{"formula": "the gas-phase dissociative ionization e⁻ + TiF4(SMe2) → TiF4⁺ + Me2S + 2 e⁻", "xc": "ωB97M-V//ωB97X-D3(BJ)", "remark": "not checked against measurements", "thermodynamic energy threshold E_thr at 0 K [eV]": 14.90}
{"formula": "electron-induced dipolar dissociation (DD) of an isolated PbBr molecule into Pb⁺ and Br⁻", "xc": "r²SCAN-D4//ωB97X-D3(BJ)", "remark": "not checked against measurements", "thermodynamic energy threshold E_thr at 0 K [eV]": 6.71}
{"formula": "the gas-phase dissociative ionization e⁻ + Hf(SH)4 → Hf(SH)3⁺ + SH + 2 e⁻", "xc": "ωB97M-V//ωB97X-D3(BJ)", "remark": "not checked against measurements", "thermodynamic energy threshold E_thr at 0 K [eV]": 11.11}
{"formula": "the gas-phase ion-pair formation e⁻ + Pt(PF3)4 → Pt(PF3)3⁺ + PF3⁻ + e⁻", "xc": "ωB97M-V//ωB97X-D3(BJ)", "remark": "not checked against measurements", "thermodynamic energy threshold E_thr at 0 K [eV]": 10.02}
{"formula": "gas-phase dissociative ionization e⁻ + nHexNH2 → CH3CH2CH2CH2CH2CH2⁺ (rearranged) + NH2 + 2 e⁻", "case": "parent molecule: hexylamine", "xc": "ωB97M-V//ωB97X-D3(BJ)", "thermodynamic energy threshold E_thr at 0 K [eV]": 10.39}
{"formula": "gas-phase dissociative electron attachment e⁻ + MoCp2Me → MoCp2⁻ + CH3", "xc": "r²SCAN-D4//ωB97X-D3(BJ)", "remark": "not checked against measurements", "thermodynamic energy threshold E_thr at 0 K [eV]": 1.17}
{"formula": "gas-phase dissociative ionization e⁻ + TiCl3(OEt) → TiCl2(OEt)⁺ + Cl + 2 e⁻", "xc": "B2GP-PLYP-D3(BJ)//ωB97X-D3(BJ)", "remark": "not checked against measurements", "thermodynamic energy threshold E_thr at 0 K [eV]": 11.98}
{"formula": "the gas-phase dissociative ionization e⁻ + GaCl(NMe3) → Ga(NMe3) + Cl⁺ + 2 e⁻", "xc": "CCSD(T)//ωB97X-D3(BJ)", "remark": "not checked against measurements", "thermodynamic energy threshold E_thr at 0 K [eV]": 17.70}
{"formula": "the gas-phase dissociative electron attachment e⁻ + CH2CHO → CH2=C=O + H⁻", "case": "parent molecule: vinoxy radical", "xc": "PBE0-D3(BJ)//ωB97X-D3(BJ)", "remark": "not checked against measurements", "thermodynamic energy threshold E_thr at 0 K [eV]": 0.96}
{"formula": "gas-phase DI process e⁻ + Mo(SiH3)F5 → 2e⁻ + MoF5⁺ + SiH3", "xc": "B2GP-PLYP-D3(BJ)//ωB97X-D3(BJ)", "remark": "not checked against measurements", "thermodynamic energy threshold E_thr at 0 K [eV]": 10.98}
{"formula": "the gas-phase dissociative electron attachment e⁻ + TiCl3(OPh) → TiCl2(OPh)⁻ + Cl", "xc": "PBE0-D3(BJ)//ωB97X-D3(BJ)", "remark": "not checked against measurements", "thermodynamic energy threshold E_thr at 0 K [eV]": 2.24}
{"formula": "gas-phase DEA reaction H2Se + e⁻ → SeH + H⁻", "xc": "B2GP-PLYP-D3(BJ)//ωB97X-D3(BJ)", "remark": "not checked against measurements", "thermodynamic energy threshold E_thr at 0 K [eV]": 2.69}
{"formula": "dipolar dissociation (DD) channel e⁻ + NbOF → O⁻ + [NbF]⁺ + e⁻ (gas phase)", "xc": "CCSD(T)//ωB97X-D3(BJ)", "remark": "not checked against measurements; some of this molecule's thresholds have a large triples correction", "thermodynamic energy threshold E_thr at 0 K [eV]": 13.62}
{"formula": "gas-phase negative ion formation via e⁻ + HfHCl2 → HfCl2⁻ + H", "xc": "B2GP-PLYP-D3(BJ)//ωB97X-D3(BJ)", "remark": "not checked against measurements", "thermodynamic energy threshold E_thr at 0 K [eV]": 1.62}
{"formula": "gas-phase EI fragmentation InFCl2 + e⁻ → [InCl2]⁺ + F + 2e⁻", "xc": "B2GP-PLYP-D3(BJ)//ωB97X-D3(BJ)", "remark": "not checked against measurements", "thermodynamic energy threshold E_thr at 0 K [eV]": 12.54}
{"formula": "gas-phase dissociative electron attachment e⁻ + Te(tBu)F → Te(tBu)⁻ + F", "xc": "B2GP-PLYP-D3(BJ)//ωB97X-D3(BJ)", "remark": "not checked against measurements", "thermodynamic energy threshold E_thr at 0 K [eV]": 1.82}
{"formula": "the gas-phase dissociative ionization e⁻ + TiFCl2 → TiFCl + Cl⁺ + 2 e⁻", "xc": "ωB97M-V//ωB97X-D3(BJ)", "remark": "not checked against measurements", "thermodynamic energy threshold E_thr at 0 K [eV]": 17.60}
{"formula": "ionizing electron collision that splits a free VS molecule to give S + V⁺ + 2e", "xc": "r²SCAN-D4//ωB97X-D3(BJ)", "remark": "not checked against measurements", "thermodynamic energy threshold E_thr at 0 K [eV]": 11.53}
{"formula": "gas-phase dissociative ionization e⁻ + GeMeI2 → GeMeI⁺ + I + 2 e⁻", "xc": "B2GP-PLYP-D3(BJ)//ωB97X-D3(BJ)", "remark": "not checked against measurements", "thermodynamic energy threshold E_thr at 0 K [eV]": 9.90}
{"formula": "gas-phase ion-pair formation e⁻ + GeHEt3 → GeHEt2⁻ + C2H5⁺ + e⁻", "xc": "ωB97M-V//ωB97X-D3(BJ)", "remark": "not checked against measurements", "thermodynamic energy threshold E_thr at 0 K [eV]": 9.86}
{"formula": "dipolar dissociation (DD) channel e⁻ + GeClBr3 → Br⁻ + [GeClBr2]⁺ + e⁻ (gas phase)", "xc": "CCSD(T)//ωB97X-D3(BJ)", "remark": "not checked against measurements", "thermodynamic energy threshold E_thr at 0 K [eV]": 8.04}
{"formula": "gas-phase DEA reaction InOF + e⁻ → InO + F⁻", "xc": "B2GP-PLYP-D3(BJ)//ωB97X-D3(BJ)", "remark": "not checked against measurements", "thermodynamic energy threshold E_thr at 0 K [eV]": 0.70}
{"formula": "gas-phase EI fragmentation FeCl3 + e⁻ → [FeCl2]⁺ + Cl + 2e⁻", "xc": "ωB97M-V//ωB97X-D3(BJ)", "remark": "not checked against measurements", "thermodynamic energy threshold E_thr at 0 K [eV]": 12.52}
{"formula": "gas-phase DEA reaction C2F5Cl + e⁻ → C2F5 + Cl⁻", "case": "parent molecule: chloropentafluoroethane", "xc": "B2GP-PLYP-D3(BJ)//ωB97X-D3(BJ)", "remark": "not checked against measurements", "thermodynamic energy threshold E_thr at 0 K [eV]": -0.02}